According to DFT (r2SCAN), a random substitutional alloy of V1.5Fe1.5Se4 (space group C2/m) has a mean abs. μ_spin in V spheres of 1.71 Bohr magnetons, a mean abs. μ_spin in Fe spheres of 3.38 Bohr magnetons and a mean abs. μ_spin in Se spheres of 0.08 Bohr magnetons.
According to DFT (r2SCAN), a random substitutional alloy of Sc0.233Zr0.767Si (space group Cmcm) has an energy of mixing of 4.3 meV atom⁻¹, a solid-solution interaction parameter W of 0.048 eV per shared site, a theoretical density of 5.09 g/cm³ and a unit-cell volume increase over the Vegard value of -0.2 %.
According to r2SCAN with HSE06 band edges, a vacancy on the In sublattice (V_In) in CrVO4-type indium(III) phosphate (space group Cmcm) (remark: further charges may be stable) has a ZPL of the conduction-band-to-defect transition (initial charge state -2) of 1.50 eV, a d_FC (electron capture, initial charge state -2) of 1.50 eV, an average vibrational quantum for electron capture by a centre of charge -2 of 98 meV, a Huang–Rhys factor (lower bound) for electron capture in the -2 charge state of 15.3 and a classical ΔE_b for nonradiative electron capture at charge -2 of 0.00 eV.
According to r2SCAN with HSE06 band edges, Cu vacancy in Cu3PSe4 (space group I-42m) (site 2a at 0 0 0) has an acceptor ionization energy (−/0) of 0.03 eV and a (−/0) charge transition level below the CBM of 0.92 eV.
At the DFT (r2SCAN) level, CuZn3O9P2 (11-1) (space group C2/m) (top layer O, then O (out of ZnO), Zn (out of ZnO) and P) shows a surface formation energy of 0.6 J/m².
At the RPA+ on r2SCAN's orbitals level, K migration by the interstitial mechanism in GaN (wurtzite, charge +1) (remark: this method missed its lab check) shows a ΔE_m for migration in the (0 0 1) plane of 0.46 eV.
According to DFT (r2SCAN), IrCoCa3O6 (10-11) (space group R-3c) (top layer O, then CaCo, from the bulk band edges) has an electron affinity of 3.4 eV.
According to PBE0, a vacancy–N defect pair (V_O–N_O) in theta-aluminium oxide has a (−/+) charge transition level above the VBM of 4.35 eV.
At the DFT (r2SCAN) level, the (100) surface of SmRhZn (space group Pnma) (ending in Sm over Zn) shows a perpendicular relaxation of the outermost samarium atoms away from the slab's central plane of -0.18 angstrom.
At the DFT (r2SCAN) level, Zr5Si2Te (001) (space group I4/mcm) (top layer 2 Zr, then ZrSi2) shows a workfunction of 3.4 eV.
According to hybrid DFT (HSE06), Rb2C6O4Br2·2H2O (101) (space group P2_1/c) (top layer Rb (out of RbC2O2H), then Br, a half layer of H, O, C, C2O2H (out of RbC2O2H), RbC2O2H, C, O, Br, 2 H, Br, O, C, RbC2O2H and RbC2O2H, from the bulk band edges) has an electron affinity of 2.7 eV.
According to r2SCAN with HSE06 band edges, an O-on-Br antisite defect (O_Br) in Pb2BO3Br (space group P321) has an unpaired electron number in the q = +1 state of 0.00, an unpaired electron number in the q = 0 state of 1 and an unpaired electron number in the q = -1 state of 0.00.